Relaxed structures from a DFT study of a neutral C atom on P's site in clean GaP(110)

They can include metastable forms and reference structures, such as a clean host or a free molecule. Learned potentials proposed many of the starting structures, and made any amorphous part.

A slab (CGa54H12P53, net moment 1 μB), relaxed in r2SCAN+rVV10 with the first 24 atoms held:
120
Lattice="11.5332 0 0 0 10.8736 0 0 0 30" pbc="T T F"
H 1.922 3.625 6
H 5.767 3.625 6
H 9.611 3.625 6
H 1.922 9.062 6
H 5.767 9.062 6
H 9.611 9.062 6
H 0 0.534 6.114
H 3.844 0.534 6.114
H 7.689 0.534 6.114
H 0 5.97 6.114
H 3.844 5.97 6.114
H 7.689 5.97 6.114
P 0 1.359 7.282
P 3.844 1.359 7.282
P 7.689 1.359 7.282
Ga 1.922 2.718 7.282
Ga 5.767 2.718 7.282
Ga 9.611 2.718 7.282
P 0 6.796 7.282
P 3.844 6.796 7.282
P 7.689 6.796 7.282
Ga 1.922 8.155 7.282
Ga 5.767 8.155 7.282
Ga 9.611 8.155 7.282
P 1.922 4.009 9.222
P 5.767 4.009 9.222
P 9.611 4.007 9.224
Ga -0.001 5.367 9.168
Ga 3.844 5.367 9.168
Ga 7.689 5.367 9.168
P 1.922 9.444 9.223
P 5.767 9.444 9.223
P 9.611 9.445 9.223
Ga 0 10.804 9.168
Ga 3.844 10.803 9.165
Ga 7.689 10.804 9.168
P 0 1.286 11.103
P 3.844 1.287 11.096
P 7.689 1.286 11.103
Ga 1.922 2.646 11.131
Ga 5.767 2.646 11.131
Ga 9.611 2.646 11.134
P -0.001 6.723 11.103
P 3.844 6.724 11.102
P 7.69 6.723 11.103
Ga 1.921 8.083 11.133
Ga 5.768 8.083 11.133
Ga 9.611 8.084 11.134
P 1.921 4.007 13.044
P 5.767 4.007 13.044
P 9.611 4.005 13.05
Ga -0.001 5.365 13.034
Ga 3.844 5.365 13.031
Ga 7.69 5.365 13.034
P 1.921 9.444 13.047
P 5.768 9.444 13.047
P 9.611 9.445 13.048
Ga 0 10.804 13.035
Ga 3.844 10.802 13.022
Ga 7.689 10.804 13.035
P 3.844 1.288 14.944
P -0.001 1.286 14.965
P 7.69 1.286 14.965
Ga 1.921 2.646 14.96
Ga 5.768 2.646 14.96
Ga 9.611 2.648 14.971
P 3.844 6.725 14.957
P 7.691 6.723 14.962
P 11.531 6.723 14.962
Ga 1.92 8.08 14.963
Ga 5.769 8.08 14.963
Ga 9.611 8.084 14.965
P 1.92 4.016 16.871
P 5.769 4.016 16.871
P 9.611 4.013 16.889
Ga -0.001 5.376 16.899
Ga 3.844 5.373 16.889
Ga 7.69 5.376 16.899
P 1.92 9.443 16.878
P 5.769 9.443 16.879
P 9.611 9.442 16.885
Ga -0.001 10.805 16.898
Ga 3.844 10.8 16.865
Ga 7.69 10.805 16.898
P 0.004 1.276 18.832
P 3.844 1.282 18.774
P 7.685 1.276 18.832
Ga 9.611 2.639 18.796
Ga 1.924 2.651 18.775
Ga 5.764 2.651 18.775
P 0.004 6.711 18.844
P 3.844 6.713 18.827
P 7.684 6.711 18.844
Ga 1.927 8.087 18.796
Ga 5.761 8.087 18.796
Ga 9.611 8.079 18.798
P 1.929 4.002 20.722
P 5.76 4.002 20.722
P 9.611 4.006 20.738
P 1.941 9.474 20.731
P 5.748 9.474 20.731
P 9.611 9.469 20.729
Ga 3.844 0.007 20.789
Ga 0.006 5.363 20.821
Ga 3.845 5.368 20.794
Ga 7.683 5.363 20.821
Ga 0.01 10.819 20.815
Ga 7.679 10.819 20.815
C 3.844 1.445 22.181
Ga 2.04 2.199 22.213
Ga 5.649 2.199 22.213
Ga 1.925 7.708 22.234
Ga 5.763 7.708 22.234
Ga 9.611 7.71 22.241
Ga 9.611 2.266 22.286
P 3.844 6.571 22.844
P 0.056 1.139 22.867
P 7.633 1.139 22.867
P 0.002 6.583 22.856
P 7.686 6.583 22.856

A slab (CGa54H12P53, net moment 1 μB), relaxed in r2SCAN+rVV10 with the first 24 atoms held:
120
Lattice="11.5332 0 0 0 10.8736 0 0 0 30" pbc="T T F"
H 1.922 3.625 6
H 5.767 3.625 6
H 9.611 3.625 6
H 1.922 9.062 6
H 5.767 9.062 6
H 9.611 9.062 6
H 0 0.534 6.114
H 3.844 0.534 6.114
H 7.689 0.534 6.114
H 0 5.97 6.114
H 3.844 5.97 6.114
H 7.689 5.97 6.114
P 0 1.359 7.282
P 3.844 1.359 7.282
P 7.689 1.359 7.282
Ga 1.922 2.718 7.282
Ga 5.767 2.718 7.282
Ga 9.611 2.718 7.282
P 0 6.796 7.282
P 3.844 6.796 7.282
P 7.689 6.796 7.282
Ga 1.922 8.155 7.282
Ga 5.767 8.155 7.282
Ga 9.611 8.155 7.282
P 1.922 4.009 9.221
P 5.767 4.007 9.225
P 9.611 4.009 9.221
Ga 0 5.368 9.168
Ga 3.845 5.367 9.167
Ga 7.688 5.367 9.167
P 1.923 9.445 9.223
P 5.767 9.446 9.221
P 9.61 9.445 9.223
Ga 0 10.804 9.169
Ga 3.844 10.805 9.169
Ga 7.689 10.805 9.169
P 0 1.288 11.101
P 3.844 1.29 11.101
P 7.689 1.29 11.101
Ga 1.921 2.649 11.133
Ga 5.767 2.649 11.141
Ga 9.612 2.649 11.133
P 0 6.727 11.1
P 3.845 6.724 11.099
P 7.689 6.724 11.099
Ga 1.923 8.085 11.136
Ga 5.767 8.084 11.132
Ga 9.61 8.085 11.136
P 1.919 4.01 13.044
P 9.614 4.01 13.044
Ga 0 5.376 13.036
Ga 3.844 5.368 13.031
Ga 7.689 5.368 13.031
P 1.923 9.449 13.047
P 5.767 9.449 13.041
P 9.61 9.449 13.047
Ga 0 10.807 13.036
Ga 3.845 10.809 13.035
Ga 7.688 10.809 13.034
P 5.766 4.008 13.057
P 3.844 6.733 14.947
P 7.689 6.733 14.947
P 0 1.281 14.966
P 3.844 1.294 14.957
P 7.689 1.294 14.956
Ga 1.919 2.651 14.965
Ga 5.766 2.653 14.99
Ga 9.614 2.651 14.965
P 0 6.739 14.959
Ga 1.928 8.096 14.975
Ga 5.766 8.092 14.962
Ga 9.606 8.096 14.974
P 1.925 4.02 16.868
P 5.767 4.024 16.895
P 9.609 4.02 16.868
Ga 0 5.379 16.891
Ga 3.852 5.389 16.886
Ga 7.681 5.389 16.887
P 1.943 9.455 16.894
P 5.767 9.459 16.869
P 9.59 9.455 16.894
Ga 0 10.794 16.906
Ga 3.861 10.842 16.912
Ga 7.672 10.842 16.911
P 0 1.27 18.823
P 3.888 1.336 18.821
P 7.645 1.338 18.818
Ga 1.926 2.64 18.779
Ga 9.608 2.639 18.778
P 0 6.741 18.809
P 3.869 6.69 18.832
P 7.665 6.69 18.833
Ga 1.952 8.08 18.81
Ga 5.767 8.089 18.779
Ga 9.581 8.08 18.809
Ga 5.765 2.849 18.956
C 5.766 4.043 20.595
P 1.97 4.059 20.66
P 9.562 4.059 20.659
Ga 4.103 5.191 20.738
Ga 7.427 5.189 20.74
P 1.948 9.472 20.736
P 5.767 9.479 20.709
P 9.586 9.472 20.735
Ga 3.861 0.003 20.803
Ga 7.672 0.002 20.801
Ga 0 5.379 20.768
Ga 0 10.81 20.817
Ga 5.755 2.607 21.948
Ga 1.923 2.319 22.182
Ga 9.62 2.318 22.181
Ga 1.959 7.643 22.18
Ga 9.572 7.643 22.179
Ga 5.767 7.693 22.198
P 3.932 1.348 22.742
P 7.6 1.362 22.726
P 3.884 6.498 22.746
P 7.648 6.497 22.748
P 0.003 1.198 22.823
P -0.001 6.577 22.803

A slab (CGa54H12P53, net moment 0.8 μB), relaxed in r2SCAN+rVV10 with the first 24 atoms held:
120
Lattice="11.5332 0 0 0 10.8736 0 0 0 30" pbc="T T F"
H 1.922 3.625 6
H 5.767 3.625 6
H 9.611 3.625 6
H 1.922 9.062 6
H 5.767 9.062 6
H 9.611 9.062 6
H 0 0.534 6.114
H 3.844 0.534 6.114
H 7.689 0.534 6.114
H 0 5.97 6.114
H 3.844 5.97 6.114
H 7.689 5.97 6.114
P 0 1.359 7.282
P 3.844 1.359 7.282
P 7.689 1.359 7.282
Ga 1.922 2.718 7.282
Ga 5.767 2.718 7.282
Ga 9.611 2.718 7.282
P 0 6.796 7.282
P 3.844 6.796 7.282
P 7.689 6.796 7.282
Ga 1.922 8.155 7.282
Ga 5.767 8.155 7.282
Ga 9.611 8.155 7.282
P 1.923 4.007 9.222
P 5.766 4.007 9.222
P 9.611 4.01 9.221
Ga 0.001 5.368 9.169
Ga 3.844 5.367 9.167
Ga 7.688 5.368 9.169
P 1.922 9.448 9.221
P 5.767 9.448 9.221
P 9.611 9.446 9.221
Ga -0.001 10.806 9.169
Ga 3.844 10.808 9.177
Ga 7.69 10.806 9.169
P 3.844 1.285 11.118
P 7.691 1.289 11.102
P 11.531 1.289 11.102
Ga 1.923 2.647 11.134
Ga 5.765 2.647 11.134
Ga 9.611 2.655 11.135
P 0.002 6.727 11.099
P 3.844 6.727 11.096
P 7.687 6.727 11.099
Ga 1.923 8.088 11.133
Ga 5.765 8.088 11.133
Ga 9.611 8.085 11.131
P 1.924 4.014 13.039
P 5.765 4.014 13.039
P 9.611 4.023 13.045
Ga 0.007 5.38 13.038
Ga 3.844 5.376 13.031
Ga 7.682 5.38 13.038
P 1.923 9.45 13.042
P 5.765 9.45 13.042
P 9.611 9.437 13.047
Ga 7.691 10.805 13.035
Ga 11.531 10.805 13.035
Ga 3.844 10.812 13.069
P 0.005 1.293 14.95
P 3.844 1.283 15.004
P 7.683 1.293 14.95
Ga 9.611 2.644 14.952
Ga 1.937 2.654 14.958
Ga 5.751 2.654 14.958
P 0.022 6.731 14.969
P 3.844 6.736 14.952
P 7.667 6.731 14.969
Ga 1.94 8.12 14.982
Ga 5.749 8.12 14.982
Ga 9.611 8.07 14.969
P 1.947 3.975 16.89
P 5.742 3.975 16.89
P 9.611 4.016 16.854
Ga 0.024 5.344 16.891
Ga 7.665 5.344 16.891
Ga 3.844 5.366 16.876
P 1.968 9.514 16.876
P 5.721 9.514 16.876
P 9.611 9.46 16.857
Ga 0.008 10.814 16.895
Ga 7.68 10.815 16.894
Ga 3.844 0.131 17.12
Ga 2.182 2.481 18.746
Ga 5.506 2.481 18.746
Ga 1.918 8.109 18.749
Ga 5.77 8.109 18.749
P 0.051 1.317 18.791
C 3.844 1.316 18.75
P 7.637 1.317 18.791
Ga 9.611 2.65 18.763
P 0.005 6.724 18.786
P 3.844 6.73 18.794
P 7.684 6.724 18.786
Ga 9.611 8.089 18.758
Ga 3.844 0.175 20.435
P 1.952 4.004 20.621
P 5.736 4.004 20.622
P 1.967 9.545 20.622
P 5.721 9.545 20.622
P 9.611 4.045 20.681
Ga 0.03 5.374 20.749
Ga 7.658 5.374 20.749
P 9.611 9.487 20.671
Ga 0.009 10.841 20.75
Ga 7.679 10.841 20.75
Ga 3.844 5.395 20.788
Ga 1.953 7.802 22.149
Ga 5.735 7.802 22.148
Ga 1.925 2.302 22.182
Ga 5.764 2.301 22.182
Ga 9.611 2.292 22.201
Ga 9.611 7.719 22.167
P 3.844 1.124 22.652
P 0.004 1.17 22.8
P 7.684 1.17 22.8
P 0.037 6.639 22.756
P 3.844 6.649 22.798
P 7.651 6.639 22.756

A slab (CGa54H12P53, net moment 0.6 μB), relaxed in r2SCAN+rVV10 with the first 24 atoms held:
120
Lattice="11.5332 0 0 0 10.8736 0 0 0 30" pbc="T T F"
H 1.922 3.625 6
H 5.767 3.625 6
H 9.611 3.625 6
H 1.922 9.062 6
H 5.767 9.062 6
H 9.611 9.062 6
H 0 0.534 6.114
H 3.844 0.534 6.114
H 7.689 0.534 6.114
H 0 5.97 6.114
H 3.844 5.97 6.114
H 7.689 5.97 6.114
P 0 1.359 7.282
P 3.844 1.359 7.282
P 7.689 1.359 7.282
Ga 1.922 2.718 7.282
Ga 5.767 2.718 7.282
Ga 9.611 2.718 7.282
P 0 6.796 7.282
P 3.844 6.796 7.282
P 7.689 6.796 7.282
Ga 1.922 8.155 7.282
Ga 5.767 8.155 7.282
Ga 9.611 8.155 7.282
P 1.921 4.009 9.221
P 5.767 4.002 9.235
P 9.612 4.008 9.221
Ga 0 5.372 9.17
Ga 3.847 5.366 9.168
Ga 7.686 5.366 9.168
P 1.924 9.447 9.22
P 5.767 9.448 9.218
P 9.61 9.447 9.22
Ga 0 10.805 9.167
Ga 3.846 10.807 9.17
Ga 7.687 10.807 9.17
P 0 1.278 11.103
P 3.846 1.291 11.1
P 7.687 1.291 11.1
Ga 1.92 2.647 11.133
Ga 9.612 2.647 11.133
P 0 6.737 11.099
P 3.846 6.727 11.094
P 7.687 6.727 11.095
Ga 1.93 8.094 11.136
Ga 5.766 8.09 11.129
Ga 9.603 8.094 11.136
Ga 5.766 2.654 11.169
P 1.927 4.012 13.035
P 9.605 4.012 13.035
Ga 0 5.363 13.02
Ga 3.86 5.373 13.028
Ga 7.673 5.373 13.028
P 5.766 9.454 13.036
Ga 0 10.786 13.036
P 5.766 4.002 13.093
P 1.945 9.448 13.055
P 9.588 9.448 13.055
Ga 3.862 10.839 13.051
Ga 7.67 10.839 13.051
P 0 1.295 14.936
P 0 6.727 14.936
Ga 5.766 8.073 14.94
P 3.891 1.352 14.959
P 7.642 1.352 14.959
Ga 1.93 2.648 14.959
Ga 9.603 2.648 14.959
P 3.872 6.681 14.976
P 7.661 6.681 14.976
Ga 1.949 8.052 14.959
Ga 9.583 8.053 14.959
Ga 5.766 2.848 15.195
P 1.974 4.043 16.838
C 5.766 4.025 16.83
P 9.558 4.043 16.838
P 1.931 9.457 16.835
P 5.766 9.462 16.837
P 9.602 9.457 16.835
Ga 4.106 5.192 16.858
Ga 7.426 5.192 16.858
Ga -0.001 5.365 16.861
Ga -0.001 10.808 16.859
Ga 3.845 10.836 16.857
Ga 7.687 10.836 16.857
Ga 5.766 2.853 18.474
P 3.89 1.355 18.742
P 7.643 1.355 18.742
Ga 1.929 2.662 18.726
Ga 9.603 2.662 18.726
P 3.873 6.68 18.731
P 7.66 6.68 18.731
Ga 1.951 8.062 18.716
Ga 5.766 8.083 18.741
Ga 9.581 8.061 18.717
P 0 1.298 18.772
P 0 6.729 18.776
P 5.766 4.049 20.565
P 1.947 9.488 20.624
P 5.766 9.491 20.648
P 9.585 9.488 20.624
Ga 3.863 0.007 20.715
Ga 7.67 0.007 20.715
P 1.925 4.052 20.658
P 9.607 4.052 20.658
Ga 3.859 5.415 20.747
Ga 7.674 5.415 20.747
Ga 0 10.823 20.733
Ga 0 5.407 20.761
Ga 5.765 2.321 22.108
Ga 1.92 2.298 22.171
Ga 9.611 2.298 22.171
Ga 1.934 7.759 22.169
Ga 5.766 7.754 22.183
Ga 9.597 7.759 22.169
P -0.001 1.157 22.775
P 3.857 1.19 22.77
P 7.674 1.19 22.769
P -0.001 6.647 22.782
P 3.846 6.62 22.79
P 7.686 6.62 22.791

A slab (CGa54H12P53, net moment 0.4 μB), relaxed in r2SCAN+rVV10 with the first 24 atoms held:
120
Lattice="11.5332 0 0 0 10.8736 0 0 0 30" pbc="T T F"
H 1.922 3.625 6
H 5.767 3.625 6
H 9.611 3.625 6
H 1.922 9.062 6
H 5.767 9.062 6
H 9.611 9.062 6
H 0 0.534 6.114
H 3.844 0.534 6.114
H 7.689 0.534 6.114
H 0 5.97 6.114
H 3.844 5.97 6.114
H 7.689 5.97 6.114
P 0 1.359 7.282
P 3.844 1.359 7.282
P 7.689 1.359 7.282
Ga 1.922 2.718 7.282
Ga 5.767 2.718 7.282
Ga 9.611 2.718 7.282
P 0 6.796 7.282
P 3.844 6.796 7.282
P 7.689 6.796 7.282
Ga 1.922 8.155 7.282
Ga 5.767 8.155 7.282
Ga 9.611 8.155 7.282
P 1.929 4.009 9.215
P 9.604 4.009 9.215
Ga 0 5.357 9.158
Ga 3.864 5.365 9.162
Ga 7.669 5.365 9.162
P 1.942 9.443 9.228
P 5.767 9.449 9.217
P 9.591 9.443 9.228
Ga 0 10.788 9.165
Ga 3.862 10.831 9.184
Ga 7.671 10.831 9.184
P 5.767 3.989 9.252
P 0 1.289 11.079
P 3.89 1.344 11.101
P 7.642 1.343 11.101
Ga 1.93 2.642 11.125
Ga 9.602 2.642 11.125
P 0 6.723 11.079
P 3.872 6.673 11.118
P 7.66 6.673 11.118
Ga 1.95 8.048 11.124
Ga 9.582 8.048 11.124
Ga 5.766 8.068 11.109
Ga 5.766 2.84 11.349
P 1.974 4.033 13.006
C 5.766 4.013 12.993
P 9.558 4.033 13.006
Ga 4.106 5.182 12.993
Ga 7.426 5.182 12.993
Ga -0.001 5.354 12.996
P 1.931 9.447 13.005
P 9.601 9.447 13.005
P 5.766 9.453 13.008
Ga -0.001 10.796 12.995
Ga 3.844 10.827 12.995
Ga 7.687 10.827 12.995
Ga 5.765 2.85 14.643
P -0.001 1.301 14.905
P 3.888 1.356 14.879
P 7.643 1.356 14.879
Ga 1.929 2.655 14.897
Ga 9.601 2.655 14.897
P -0.001 6.732 14.906
P 3.873 6.684 14.863
P 7.658 6.684 14.863
Ga 1.95 8.057 14.892
Ga 5.765 8.079 14.917
Ga 9.58 8.056 14.892
P 5.765 4.022 16.738
P 1.926 4.032 16.811
P 9.604 4.032 16.81
Ga 3.859 5.394 16.826
Ga 7.671 5.394 16.826
Ga 11.531 5.385 16.836
P 1.944 9.467 16.787
P 5.765 9.474 16.81
P 9.586 9.467 16.787
Ga 11.531 10.806 16.818
Ga 3.86 10.859 16.801
Ga 7.67 10.859 16.801
Ga 1.919 2.669 18.714
Ga 5.765 2.676 18.662
Ga 9.611 2.669 18.714
Ga 1.928 8.121 18.71
Ga 5.765 8.117 18.721
Ga 9.601 8.121 18.71
P 3.844 1.305 18.752
P 7.686 1.305 18.752
P 11.532 1.29 18.752
P 3.844 6.745 18.757
P 7.686 6.745 18.757
P 11.532 6.755 18.754
P 1.917 4.057 20.642
P 5.765 4.054 20.604
P 9.613 4.056 20.642
P 1.924 9.493 20.647
P 9.607 9.493 20.647
Ga 3.844 5.415 20.731
Ga 7.686 5.415 20.732
Ga 11.532 5.424 20.734
P 5.765 9.492 20.654
Ga 3.845 10.857 20.737
Ga 7.685 10.857 20.737
Ga 11.532 10.851 20.742
Ga 5.764 2.321 22.147
Ga 1.918 2.315 22.17
Ga 9.611 2.315 22.17
Ga 1.923 7.744 22.171
Ga 5.764 7.742 22.175
Ga 9.606 7.745 22.171
P 3.846 1.193 22.778
P 7.683 1.193 22.777
P 11.531 1.183 22.785
P 3.843 6.609 22.783
P 7.686 6.609 22.782
P 11.531 6.619 22.784
